magnesium adatom on copper (111) | r2SCAN+rVV10 | distance to the nearest Cu atom (at its lowest site) 2.54 Å | height above the clean surface's outermost atom (at its lowest site) 2.04 Å | Bader charge (at its lowest site) 1.09 e | magnitude of its Hirshfeld spin moment (at its lowest site) 0.00 μB | energy in the hcp hollow less that in the fcc hollow 0.006 eV
dissociation of adsorbed AlCl₃ into adsorbed AlCl₂ and adsorbed Cl on the Al-terminated (110) surface of Al₃Ta precovered with 8.6 Cl per nm², 1.4 nm² cell | rev-vdW-DF2 (remark: this method missed its lab check on clean surfaces' barriers; the layer has a lower arrangement that the search missed; the barrier may be far too high, as the path may not begin at the reactant's lowest pose; the surface itself rearranges; may include a further rebuilding of the surface; no saddle, and the path may rise further) | energy of the proposed path's top relative to the gas-phase reactant 1.09 eV
MgO (Fm-3m), Sc on Mg's site, charge 0, spin 1/2, about D4h symmetry, nucleus: O with 6 Mg at 2.09 to 2.11 Å, 4.71 Å from the atom with the most spin, mean of 8 alike | r2SCAN on HSE06 geometries (remark: a mean over unlike nuclei or directions; another electronic state than HSE06's; not a gapped ground state in this method; in a test radical the isotropic part was over 25% off the all-electron value) | isotropic ¹⁷O hyperfine coupling a -6.98 MHz | axial ¹⁷O hyperfine coupling b (A∥ = a + 2b) -0.06 MHz
amorphous oxide of In and Ga in the atomic ratio 1:2, O atom (bonded to 1 In and 2 Ga; 3.80 Å from the defect) at an O vacancy (charge 0; the missing O was bonded to 1 In and 2 Ga; nearest metals Ga at 1.5 Å, In at 1.5 Å, Ga at 2.5 Å, Ga at 3.3 Å and In at 3.4 Å) | HSE06 on r2SCAN geometries (remark: such values missed their lab check; a learned potential made the glass) | quadrupole coupling C_Q of ¹⁷O 6.56 MHz